formula & symmetry & case & functional & remark & defect formation enthalpy ΔH$_{f}$ [eV] \\
\hline
tetragonal Sc$_{2}$ZrZn & P4/mmm & neutral Zn monovacancy (V$_\text{Zn}$), 32-atom host supercell, chemical potentials taken from the elemental phases & DFT (PBEsol) & - & 1.57 \\
orthorhombic Al$_{8}$P$_{7}$As & Amm2 & neutral As self-interstitial (As$_\text{i}$), 32-atom host supercell, chemical potentials taken from the elemental phases & HSE06 hybrid DFT & doubtful: it includes the strain energy of another functional's geometry & 4.15 \\
rhombohedral PtAgF$_{6}$ & R-3 & neutral H at an interstitial site (H$_\text{i}$), 32-atom host supercell, chemical potentials taken from the elemental phases & PET-MAD-S 1.6 (machine-learned potential) & - & -1.68 \\
orthorhombic Pd$_{4}$NiCuSn$_{2}$ & Pmmm & neutral Sn monovacancy (V$_\text{Sn}$), 32-atom host supercell, chemical potentials taken from the elemental phases & DFT (PBEsol) & - & 2.72 \\
orthorhombic RuCo$_{3}$Si$_{8}$ & Fmmm & neutral Si on the Co site (Si$_\text{Co}$) (site 2 of 2), 24-atom host supercell, chemical potentials taken from the elemental phases & r2SCAN meta-GGA & - & 1.74 \\
hexagonal NaAgF$_{2}$ & P6$_{3}$/mmc & neutral F monovacancy (V$_\text{F}$), 32-atom host supercell, chemical potentials taken from the elemental phases & DFT (PBEsol) & - & 3.60 \\
hexagonal ZrTiCSe & P-6m2 & neutral N at an interstitial site (N$_\text{i}$), 32-atom host supercell, chemical potentials taken from the elemental phases & OFR2 & doubtful: it includes the strain energy of another functional's geometry & 1.25 \\
ordered NbS₀.₅Se₀.₅Te & P3m1 & neutral Se_Te defect (site 1 of 2), 24 atoms per supercell, pure elements as reference & DFT-LDA & doubtful: it includes the strain energy of another functional's geometry & -0.58 \\
monoclinic In$_{3}$GaAl$_{3}$P$_{7}$ & Cm & neutral In on the Al site (In$_\text{Al}$) (site 2 of 3), 42-atom host supercell, chemical potentials taken from the elemental phases & SevenNet-0 (machine-learned potential) & - & 0.76 \\
Ti6BP2 & P-62m & neutral P vacancy, 27-atom cell, from the pure elements & r2SCAN meta-GGA & - & 5.21 \\
Hf2BTe & R-3m & neutral Te vacancy, 28-atom cell, from the pure elements & DFT (PBEsol) & - & 2.50 \\
MgMn2Pd5 & I4/mmm & neutral Pd vacancy (next to 2 Mg, 4 Mn and 6 Pd), 32-atom cell, from the pure elements & r2SCAN+rVV10 & doubtful: it includes the strain energy of another functional's geometry & 1.90 \\
cubic CrNi$_{3}$Te$_{4}$ & P-43m & neutral Te monovacancy (V$_\text{Te}$), 32-atom host supercell, chemical potentials taken from the elemental phases & DFT (PBEsol) & - & 3.03 \\
tetragonal TaNb$_{2}$Mo$_{5}$ & I4/mmm & neutral H at an interstitial site (H$_\text{i}$), 32-atom host supercell, chemical potentials taken from the elemental phases & r2SCAN meta-GGA & - & -0.03 \\
monoclinic Zr$_{2}$TiMoC$_{4}$ & C2/m & neutral C monovacancy (V$_\text{C}$) (next to 1 Mo, 2 Ti and 3 Zr), 32-atom host supercell, chemical potentials taken from the elemental phases & HSE06 hybrid DFT & doubtful: it includes the strain energy of another functional's geometry & 0.15 \\
tetragonal Ca$_{3}$MgAg$_{2}$ & P4/mmm & neutral Mg monovacancy (V$_\text{Mg}$), 24-atom host supercell, chemical potentials taken from the elemental phases & DFT (PBEsol) & - & 0.73 \\